Computed values

| compound | system | theory | remark | result |
|---|---|---|---|---|
| one hydrogen atom introduced into the amorphous Ta50Si20N30 structure | in one cell, at the highest saddle of the easiest endless path, with nearby atoms Si 1.74, Ta 1.89, Si 2.03 Å away, without zero-point energy | RPBE on rescaled r2SCAN geometries | not checked against measurements; for H in metallic glasses such barriers are mostly above the measured ones; a learned potential made the glass | activation energy of permeation (per atom, from H2 gas) 0.98 eV; activation energy of diffusion 1.06 eV |
| one sulfur atom introduced into the amorphous Ti35Al15N50 structure | single periodic cell, highest barrier point of the easiest cell-spanning diffusion path, surrounded by N at 1.69 Å and three Ti at 2.28, 2.31, 2.40 Å, static energies without ZPE | RPBE on rescaled r2SCAN geometries | not checked against measurements; an unconverged hop may be higher; for H in metallic glasses such barriers are mostly above the measured ones; a learned potential made the glass | activation energy of permeation (per atom, from triplet S2 gas) 2.94 eV |
| one oxygen atom introduced into the amorphous Mo36Si18N46 structure | one cell, maximum saddle on the easiest long-range path, surrounding Mo at 1.91, 1.98, 2.03, 2.04 Å, zero-point energy excluded | r²SCAN | not checked against measurements; the glass itself settled at a saddle, which makes this unsure; for H in metallic glasses such barriers are mostly above the measured ones; a learned potential made the glass | activation energy of permeation (per atom, from triplet O2 gas) -0.31 eV |
| one carbon atom introduced into the amorphous WN structure | not ZPE-corrected, mean across cells | r²SCAN | not checked against measurements; a lower path may have been missed; a cell of the glass isn't fully settled; the settled glass's own saddles weren't calculated, which makes the barrier unsure; an unconverged hop may be higher; for H in metallic glasses such barriers are mostly above the measured ones; a learned potential made the glass | activation energy of permeation (per atom, from diamond) 3.52 eV |
| one chlorine atom introduced into the amorphous Ta50Si20N30 structure | in one cell, at the highest saddle of the easiest endless path, with nearby atoms Ta 2.50, Si 2.54, Ta 2.54, N 2.56, Si 2.60, Ta 2.62, N 2.65 Å away, without zero-point energy | RPBE on rescaled r2SCAN geometries | not checked against measurements; the chain of hops may not join up in DFT; for H in metallic glasses such barriers are mostly above the measured ones; a learned potential made the glass | activation energy of permeation (per atom, from Cl2 gas) 3.06 eV |
| one helium atom introduced into the amorphous WN structure | in one cell, at the highest saddle of the easiest endless path, with nearby atoms W 1.90, W 2.03, N 2.11, N 2.17 Å away, without zero-point energy | r²SCAN | not checked against measurements; for H in metallic glasses such barriers are mostly above the measured ones; a learned potential made the glass | activation energy of permeation (per atom, from He gas) 4.22 eV; activation energy of diffusion 3.36 eV |
| one sulfur atom introduced into the amorphous WN structure | single periodic cell, highest barrier point of the easiest cell-spanning diffusion path, surrounded by N at 1.62 Å and three W at 2.19, 2.19, 2.73 Å, static energies without ZPE | PBEsol on rescaled r2SCAN geometries | not checked against measurements; for H in metallic glasses such barriers are mostly above the measured ones; a learned potential made the glass | activation energy of permeation (per atom, from triplet S2 gas) 4.12 eV; activation energy of diffusion 5.20 eV |
| one oxygen atom introduced into the amorphous Ni50Ta50 structure | in one cell, at the highest saddle of the easiest endless path, with nearby atoms Ni 1.88, Ta 2.05, Ta 2.07, Ta 2.15, Ta 2.59 Å away, without zero-point energy | RPBE on rescaled r2SCAN geometries | not checked against measurements; for H in metallic glasses such barriers are mostly above the measured ones; a learned potential made the glass | activation energy of permeation (per atom, from triplet O2 gas) -1.31 eV; activation energy of diffusion 1.81 eV |
| one sulfur atom introduced into the amorphous Ti42Si8N50 structure | one supercell, highest-energy transition state of the easiest percolating path, with Ti atoms at 2.15, 2.33 and 2.52 Å, ZPE not included | PBEsol on rescaled r2SCAN geometries | not checked against measurements; for H in metallic glasses such barriers are mostly above the measured ones; a learned potential made the glass | activation energy of permeation (per atom, from triplet S2 gas) 0.14 eV |
| one oxygen atom introduced into the amorphous Ru80P20 structure | in one cell, at the highest saddle of the easiest endless path, with nearby atoms Ru 1.98, Ru 1.98, Ru 1.98, Ru 2.02, Ru 2.41 Å away, without zero-point energy | RPBE on rescaled r2SCAN geometries | not checked against measurements; for H in metallic glasses such barriers are mostly above the measured ones; a learned potential made the glass | activation energy of permeation (per atom, from triplet O2 gas) 1.07 eV; activation energy of diffusion 1.41 eV |
| one boron atom introduced into the amorphous W2N structure | not ZPE-corrected, mean across cells | PBEsol on rescaled r2SCAN geometries | not checked against measurements; a cell of the glass isn't fully settled; the settled glass's own saddles weren't calculated, which makes the barrier unsure; for H in metallic glasses such barriers are mostly above the measured ones; a learned potential made the glass | activation energy of permeation (per atom, from α-rhombohedral B) 1.53 eV |
| one bromine atom introduced into the amorphous Ta2N structure | in one cell, at the highest saddle of the easiest endless path, with nearby atoms Ta 2.53, Ta 2.59, Ta 2.61, Ta 2.64, Ta 2.72, Ta 2.78, Ta 2.84 Å away, without zero-point energy | RPBE on rescaled r2SCAN geometries | not checked against measurements; a cell of the glass isn't fully settled; the settled glass's own saddles weren't calculated, which makes the barrier unsure; for H in metallic glasses such barriers are mostly above the measured ones; a learned potential made the glass | activation energy of permeation (per atom, from Br2 gas) 3.99 eV |
| one fluorine atom introduced into the amorphous Ru80P20 structure | one cell, maximum saddle on the easiest long-range path, surrounding Ru at 2.09, 2.16, 2.19, 2.24 Å, zero-point energy excluded | r²SCAN | not checked against measurements; for H in metallic glasses such barriers are mostly above the measured ones; a learned potential made the glass | activation energy of permeation (per atom, from F2 gas) 0.85 eV; activation energy of diffusion 2.04 eV |
| an extra B atom in amorphous Ti35Al15N50 | in one cell, at the highest saddle of the easiest endless path, with nearby atoms N 1.37, Ti 2.00, Ti 2.06, Ti 2.18, Ti 2.40 Å away, without zero-point energy | PBEsol on rescaled r2SCAN geometries | not checked against measurements; for H in metallic glasses such barriers are mostly above the measured ones; a learned potential made the glass | activation energy of permeation (per atom, from α-rhombohedral B) 2.95 eV |
| one oxygen atom introduced into the amorphous W39Si23N38 structure | not ZPE-corrected, mean across cells | PBEsol on rescaled r2SCAN geometries | not checked against measurements; a cell of the glass isn't fully settled; the settled glass's own saddles weren't calculated, which makes the barrier unsure; a lower path may have been missed; for H in metallic glasses such barriers are mostly above the measured ones; a learned potential made the glass | activation energy of permeation (per atom, from triplet O2 gas) -0.65 eV |
| one carbon atom introduced into the amorphous Ru72B28 structure | in one cell, at the highest saddle of the easiest endless path, with nearby atoms Ru 1.92, Ru 1.96, Ru 2.01, Ru 2.03, Ru 2.05 Å away, without zero-point energy | PBEsol on rescaled r2SCAN geometries | not checked against measurements; for H in metallic glasses such barriers are mostly above the measured ones; a learned potential made the glass | activation energy of permeation (per atom, from diamond) 2.03 eV |
| one fluorine atom introduced into the amorphous Al60Ti40 structure | not ZPE-corrected, mean across cells | r²SCAN | not checked against measurements; the chain of hops may not join up in DFT; for H in metallic glasses such barriers are mostly above the measured ones; a learned potential made the glass | activation energy of permeation (per atom, from F2 gas) -2.21 eV; activation energy of diffusion 1.55 eV |
| one oxygen atom introduced into the amorphous Cu50Zr50 structure | one supercell, highest-energy transition state of the easiest percolating path, with Zr atoms at 1.98, 2.03 and 2.05 Å, ZPE not included | r²SCAN | not checked against measurements; for H in metallic glasses such barriers are mostly above the measured ones; a learned potential made the glass | activation energy of permeation (per atom, from triplet O2 gas) -3.85 eV |